Simulation summary

SnPd5Te2, sheet
functional: GGA-PBEsol
workfunction: 4.29 eV

orthorhombic Au4Si (001) (C2221), 11.7 Å thick
functional: HSE12s
near-Fermi-level density of states (DOS, window half-width ≈ 0.2 eV): 0.255 states/eV per atom

cubic CaSiO3 perovskite (Pm-3m), Fe_Si defect, 1 in every 8 substituted
functional: r²SCAN
energy of substitution: 5.08 eV

Mn2NiAl3 (P4/mmm)
functional: r²SCAN
near-Fermi-level density of states (DOS, window half-width ≈ 0.2 eV): 0.434 states/eV per atom
DOS spin polarization near E_F: -13.32 %
largest on-site spin moment: 2.907 μ_B

orthorhombic Al6Ru (Cmcm)
functional: r2SCAN+rVV10
near-Fermi-level density of states (DOS, window half-width ≈ 0.4 eV): 0.256 states/eV per atom

monoclinic In3Ni7 (100) (C2/m), 6.5 Å thick
functional: r2SCAN+rVV10
near-Fermi-level density of states (DOS, window half-width ≈ 0.2 eV): 1.076 states/eV per atom

trigonal Cu3Ni4Co (P3m1)
functional: r²SCAN
elastic stiffness coefficient c13: 104.2 GPa
elastic stiffness coefficient c33: 333.8 GPa
elastic stiffness coefficient c44: 52.05 GPa
largest on-site spin moment: 1.959 μ_B
Hill-averaged Poisson ratio: 0.328

monoclinic CaBa2GeTe4 (P2/m)
functional: HSE
a: 8.133 angstrom
b-axis length: 4.668 angstrom
lattice parameter c: 8.101 angstrom
density: 5.137 g/cm³
mean nearest-neighbor separation: 3.224 angstrom
mean separation ⟨d⟩ between germanium and its 6 closest neighbors: 3.134 angstrom

trigonal Ca2H3Br (P-3m1), V_Ca⁰ defect, 54-atom simulation cell, with respect to the elemental phases
functional: MACE-MPA-0 (machine-learned potential)
remark: doubtful: the cell, or its vacuum, may be too small for this result
energy of formation: 3.39 eV

Zr2Ge (P-62m), (10-10) surface, 19.2 Å film
functional: GGA-PBEsol
workfunction: 3.72 eV

trigonal Ga3InPAs3 (P3m1), Te_P defect, 1 in every 4 substituted
functional: GAM
remark: doubtful
energy of substitution: 0.28 eV

hexagonal V6MgP4 (P-6m2), C_P defect (6-fold site), 1 in every 12 substituted
functional: r²SCAN
near-Fermi-level density of states (DOS, window half-width ≈ 0.4 eV): 0.749 states/eV per atom

Zn2CdS3 (Cmc21), (110) surface, 17.5 Å film
functional: r²SCAN
E_surf: 0.47 J/m^2

trigonal Ti2SiMoC4 (P3m1), Ti_Mo⁰ defect (site 2 of 2), 48 atoms/cell
functional: MS-B86bl
near-Fermi-level density of states (DOS, window half-width ≈ 0.4 eV): 0.361 states/eV per atom

BaCa2ZnSe4 (Cmcm), neutral Se vacancy (next to 4 Ca), 32-atom cell
functional: r²SCAN
mean radial displacement of the defect's first coordination shell (positive outward): 0.126 angstrom
largest host-atom relaxation distance: 0.254 angstrom

tetragonal TiHf4N4 (I4/m)
functional: GGA-PBEsol
near-Fermi-level density of states (DOS, window half-width ≈ 0.2 eV): 0.462 states/eV per atom
Voigt–Reuss–Hill shear modulus: 135.1 GPa
Hill Young's modulus E_H: 341.4 GPa
elastic stiffness coefficient c11: 419.5 GPa
elastic stiffness coefficient c12: 144.9 GPa
elastic stiffness coefficient c13: 141.0 GPa

CuHgInTe3 (Cm), neutral Cu interstitial, 36-atom cell, from the pure elements
functional: GGA-PBEsol
remark: doubtful
energy of formation: 1.05 eV

Mo4S7Te (Cm), neutral S vacancy (site 6 of 7), 24-atom cell
functional: r2SCAN+D3(BJ)
mean radial displacement of the defect's first coordination shell (positive outward): -0.026 angstrom
largest host-atom relaxation distance: 0.067 angstrom

monoclinic Al2In3NP4 (010) (Cm), 7.8 Å thick
functional: DFT-LDA
CBM depth below vacuum: 4.27 eV

orthorhombic GaInZn2Sr (Imm2)
functional: HSE
remark: doubtful: it includes the strain energy of another functional's geometry
ΔH_f: -0.34 eV per atom

trigonal OsRb2F6 (P-3m1), F_i⁰ defect, 27 atoms/cell
functional: HSE
near-Fermi-level density of states (DOS, window half-width ≈ 0.4 eV): 0.022 states/eV per atom
DOS spin polarization near E_F: -100 %
total magnetic moment per cell: 5 μ_B
largest on-site spin moment: 1.210 μ_B

In5Al2Sb7 (P1), neutral In vacancy (site 3 of 5), 42-atom cell
functional: r²SCAN
calculated ε(lowest unoccupied) − ε(highest occupied): 0.000 eV

tetragonal Mg4Ca3 (101) (I4/mmm), 7.4 Å thick
functional: MEAM (force field)
E_surf: 0.64 J/m^2

orthorhombic In2IrLa (001) (Cmcm), 8.1 Å thick
functional: rev-vdW-DF2
near-Fermi-level density of states (DOS, window half-width ≈ 0.2 eV): 0.737 states/eV per atom

Ga6As3P2Sb (Cm)
functional: HSE
mean atomic volume: 23.2 A^3/atom

Zr2Pt2Te3Se5 (Pm)
functional: rev-vdW-DF2
mean atomic volume: 25.0 A^3/atom

trigonal AlCu2Ni3 (P-3), H_i⁰ defect, 36-atom simulation cell, with respect to the elemental phases
functional: GGA-PBEsol
energy of formation: -0.64 eV

trigonal Zn4CdMgO6 (P3), Al_Zn defect (site 1 of 2), 1 in every 12 substituted
functional: HSE
calculated largest energy gap near the Fermi level: 2.398 eV
calculated ε(lowest unoccupied) − ε(highest occupied): 0.000 eV

orthorhombic Mg2AsN3 (Cmc21), Se_N defect (next to 1 As), 1 in every 24 substituted
functional: mBEEF
total magnetic moment per cell: 0.999 μ_B
largest on-site spin moment: 0.270 μ_B

monoclinic SnMg4SiO8 (C2/m), Sn_Mg⁰ defect (4-fold site), 28-atom simulation cell, with respect to the elemental phases
functional: r2SCAN+rVV10
remark: doubtful: it includes the strain energy of another functional's geometry
energy of formation: 4.77 eV

trigonal PtB (10-10) (P-3m1), 13.3 Å thick
functional: r²SCAN
remark: doubtful
workfunction: 5.45 eV

triclinic MoW3S5Te3 (P1), Sb_S defect (site 4 of 5), 1 in every 10 substituted
functional: DFT-LDA
remark: doubtful: it includes the strain energy of another functional's geometry
energy of substitution: 2.69 eV